First-principles data

4H-SiC(0001), with one OH on each top Si atom, reaction O-H* + TiCl4 → O-TiCl3* + HCl (first ligand exchange), 0.98 nm² supercell; r²SCAN+rVV10 (remark: on the hexagonally stacked one of this polytype's two terraces; so low a frequency is only rough); lower bound on the magnitude of the TS imaginary frequency 110 1/cm
C (Fd-3m), Pd on C's site, charge +1, spin 1/2, about C3v symmetry, nucleus: C with 4 C at 1.52 to 1.55 Å, 5.44 Å from the atom with the most spin, mean of 3 alike; HSE06; smallest-magnitude principal value of the ¹³C hyperfine tensor 6.05 MHz; ¹³C hyperfine tensor eigenvalue with the second-largest absolute value 6.18 MHz; ¹³C hyperfine principal value Azz (largest in magnitude) 9.11 MHz; core contribution to A_iso(¹³C) -0.82 MHz
reaction Ni(EtCp)2* → Ni(EtCp)* + (EtCp)* on Ni/Si-terminated NiSi(111) precovered with 1.3 (EtCp) per nm², surface cell area 1.54 nm²; RPBE//rev-vdW-DF2 (remark: DFT didn't follow the whole path); forward barrier Ea,fwd, referenced to the adsorbed reactant 1.53 eV; Ea,rev (from separately adsorbed products) 3.27 eV
decomposition of Ti(CH3)Cl3* to TiCl3* + CH3* on C54-structured TiSi2(111) with Si termination and a precoverage of 5.9 I/nm², surface cell area 1.36 nm²; optB88-vdW//rev-vdW-DF2 (remark: the same calculation in rev-vdW-DF2 missed its lab check on clean surfaces' barriers; the layer has a lower arrangement that the search missed; only an estimate, as no saddle converged; it binds differently on the clean surface); ΔEa,app (covered − clean), with gas-phase reference states 0.82 eV
AA-stacked bilayer 1T-CdBr2, stacking sequence read from the bottom up, capital letters denote anions; rev-vdW-DF2 (remark: not checked against measurements); valence band maximum with respect to the top-surface vacuum level -7.315 eV; E_CBM − E_vac (top side) -4.408 eV
MoCpN(CO) adsorbed on Mo(110) precovered with 10.7 O per nm², surface cell area 1.12 nm²; RPBE//rev-vdW-DF2 (remark: the same calculation in rev-vdW-DF2 missed its lab check on clean surfaces; the layer rearranges into a higher form than its reference, and a lower one may exist; the layer has a lower arrangement that the search missed); formation energy relative to Mo(s), CH4(g), H2O(g), NH3(g) and H2(g) 7.33 eV; adsorption energy difference from the bare surface (positive if weaker) 1.59 eV
α-quartz SiO2 (P3221), P on O's site, charge +1, C1 symmetry; RPBE at r²SCAN's lattice (remark: the ground state's spin is unsure); ⟨d(P–Si)⟩ over 2 Si neighbors of the defect P 2.216 Å
CH2OH adsorbed on the Ru(0001) surface precovered with 5.9 × 10^14 CO/cm², surface cell area 1.02 nm²; rev-vdW-DF2; smallest bond length between C of the adsorbate and Ru of the surface 2.17 Å; smallest bond length between H of the adsorbate and Ru of the surface 1.94 Å; smallest bond length between O of the adsorbate and Ru of the surface 2.27 Å; maximum C–H bond distance in the adsorbate 1.16 Å; d_C–O of the adsorbed species 1.45 Å; d_O–H of the adsorbed species 0.99 Å
wurtzite AlN co-doped with Sr (8.33% of cation sites) and Ti (8.33% of cation sites), cell relaxed to zero stress, single Al40Sr4Ti4N48 SQS, all units switched together via the layered hexagonal phase; LDA (remark: the same calculation in r2SCAN+rVV10 missed its lab check; real films switch at far lower fields); forward intrinsic coercive field (maximum-slope estimate from the switching path) 25.2 MV/cm; intrinsic coercive field from max. dE/dP along the path, backward switching 24.4 MV/cm
β-Si3N4(10-10) functionalized with NH2 at 4.5/nm² and NH at 4.5/nm², band of the symmetric N-H stretch of weakly hydrogen-bonded NH2 bonded to Si (one mode per cell) at the reacting site after the step N-H* + Hf(NMe2)4 → N-Hf(NMe2)3* + HNMe2, cell area 1.3 nm²; PBEsol (remark: such values missed their lab check in r2SCAN+rVV10; the product may have lower forms); harmonic frequency ω 3302 1/cm
aluminum nitride, Re incorporated on the Al sublattice (Re_Al), spin-polarized, total moment 1 μB at charge state -1 and 0 μB at charge state -2, not the lowest-energy structure but a metastable one at charge state -1; HISS (remark: a lower electronic state was found; such barriers missed their lab check, and real ones can be far lower); electron capture barrier Eb (classical, CCD, initial charge state q = -1) 0.04 eV; Marcus barrier for electron capture in charge state -1 0.05 eV
rutile TiO2 (P42/mnm), Os on Ti's site, charge 0, spin 1, about D2h symmetry, nucleus: Ti with 6 O at 1.92 to 1.97 Å, 3.59 Å from the atom with the most spin, mean of 4 alike; r²SCAN on HSE06 geometries; N↑ − N↓ in the atom's Voronoi cell 0.005 electrons
amorphous In-Ga-Zn-O (In:Ga:Zn = 1:3:6), O atom (bonded to 1 Ga and 2 Zn; to 1 In, 1 Ga and 2 Zn without the defect; 3.44 Å from the defect) at an O vacancy (charge +2; the missing O was bonded to 1 In, 1 Ga and 2 Zn; nearest metals Ga at 2.2 Å, Zn at 2.2 Å, Zn at 2.3 Å, In at 2.5 Å and Zn at 2.9 Å); r2SCAN (remark: not checked against measurements; a learned potential made the glass; without the cell's charged background, about 0.2 eV higher per unit of positive charge; with the core hole its sign may differ); initial-state O 1s core-level binding energy shift relative to the O average in the defect-free film -0.06 eV; initial-state oxygen 1s core-electron binding energy minus that of the same atom without the defect 0.09 eV
zero-bias junction of FE HfO2(001) (Pca2_1) with Zr-terminated ZrN(111) on both sides, 8 cation layers, rock-salt ZrN strained to match the film, abrupt interfaces, single domain, polarization referenced to cubic fluorite; RPBE on r²SCAN+rVV10 geometries (remark: the same calculation in r2SCAN+rVV10 missed its lab check; the electrode is strained by up to 6.9%; includes any change in the interface's bonding); change in electron barrier height on polarisation reversal (pointing away from the electrode minus towards it) 0.43 eV
beta-gallium(III) oxide (C2/m), Si-O pair (Si_Ga–O_i), charge +1, at a 4-fold site of Ga and a 3-fold site of O, Cs symmetry, local vibrational mode: the 3rd highest of 5; r2SCAN (remark: its lab check passed, but had no case like this); harmonic vibrational frequency shift on substituting ³⁰Si for the defect's ²⁸Si -13.0 1/cm
Br-substituted hydroxylated hexagonal La2O3(0001) (rearranged OH termination, 10.0 OH replaced per nm²), 1.20 nm² surface cell; rev-vdW-DF2//r²SCAN+rVV10 (remark: a rebuilt layer, which a real surface needn't reach); ΔV_vac relative to the unmodified surface, referenced to the bulk-like potential in the slab interior 2.60 eV
monoclinic ZrO2 (P21/c), Ga on Zr's site next to N on O's site, in its lowest form at each charge; HSE06 (remark: the supercell may bias an open shell's anisotropy; not checked against measurements); minimum principal component of the elastic dipole tensor, charge state +3, Fermi level at the valence band maximum (positive for expansion) 3.6 eV; second-largest principal value of the elastic dipole tensor Pij at q = +3 with the Fermi level at the valence band edge (positive sign for expansion) 8.6 eV; highest principal component of the elastic dipole tensor, P_max (charge state +3, Fermi level at the valence band maximum, positive for expansion of the host) 13.4 eV
Si(100)-(2×1), with one Br on each dimer atom, one impact of a neutral 25 eV Kr atom, incident along the normal, aimed at a point 0.1 Å from the highest Si atom, on a line that passes 0.77 Å from Br 2.1 Å above the top and 0.10 Å from Si at the top, slab at 0 K, depths below the host's highest atom, negative above it; r²SCAN molecular dynamics (remark: one trajectory, not a mean); total kinetic energy of the slab atoms after 592.5 fs 5.67 eV; total kinetic energy of the slab atoms after 634.5 fs 3.66 eV
m-hafnia, N-Cu pair (N_O–Cu_i), charge +1, spin 1/2, on the O site with 3 Hf at a mean 2.08 Å, about C1 symmetry, nucleus: O with 1 Cu at 1.94 Å and 3 Hf at 2.13 to 2.19 Å, 1.94 Å from the atom with the most spin; PBEsol on HSE06 geometries; isotropic part of the ¹⁷O hyperfine tensor -19.5 MHz; anisotropic ¹⁷O hyperfine coupling constant b (A∥ = a + 2b) -11.8 MHz; electric quadrupole interaction constant eQV_zz/h of O-17 -3.04 MHz; N↑ − N↓ in the atom's Voronoi cell 0.069 electrons
non-crystalline In-Ga oxide of metal composition In:Ga = 1:5, Ga atom (with a share of the trapped electrons; neighbours O at 1.86, 1.95 and 1.97 Å; nearest metal In at 2.62 Å; 1.04 Å from the defect) at an O vacancy (charge 0; the missing O was bonded to 2 In and 2 Ga; nearest metals Ga at 1.0 Å, Ga at 2.2 Å, In at 2.2 Å, In at 2.8 Å and Ga at 3.2 Å); LAK on r²SCAN geometries (remark: such values missed their lab check; a learned potential made the glass); ⁷¹Ga quadrupole coupling constant (C_Q) -20.0 MHz; EFG asymmetry parameter η 0.82
Si52N56H16 supercell representing Si-rich amorphous SiN:H with 13 at% H, reaction Si-H + HCl → Si-Cl + H2 of one molecule with one Si-H bond, attack at Si bearing 1 H and 3 N, leaving H attached to 1 Si, at one 1.48 Å bond selected for a low-energy TS; r²SCAN on r²SCAN+rVV10 geometries (remark: the same calculation in r2SCAN+rVV10 missed its lab check on reaction energies; the glass is a bond-switching model); E(reacted glass) + E(gas-phase by-product) − E(pristine glass) − E(gas-phase reactant) -0.62 eV
supported In_3 cluster on bare RuAl(110), no chemical reaction with the support; PBEsol (remark: the same calculation in r2SCAN+rVV10 missed its lab check); relative energy of the upright or heaped isomer with respect to the flat-lying isomer 1.36 eV
second transition state in the aqueous cleavage of the Si-Si bond of Si(SiH3)2F-SiH3 (a cluster model of silicon) by HF with H3O⁺, 3 further explicit waters, etchant at 1 mol/L, its parts already together, associative path; at this point: Si-Si breaks and 3 H transfers; ωB97M-V/SMD//B3LYP-D4; IAO partial charge of the central Si 1.13 e; IAO charge on the leaving Si -0.20 e
amorphous CaMgSi2O6 network, reaction Si-O + HF → Si-F + H-O of one molecule with one Si-O bond, for one 1.6 Å Si–O bond chosen for a low-energy transition state, attacked Si bonded to 4 O, leaving O bonded to 1 Si and 2 Ca at 94° and 134° to that bond; r²SCAN+rVV10 (remark: barely checked against measurements; a learned potential made the glass; other bonds change too; probably about 0.2 eV too low, to judge by coupled cluster on molecules; the search is unsure in glasses with a metal; the attacked bond doesn't fully break); transition state energy ETS (referenced to the free gas and pristine glass) -0.40 eV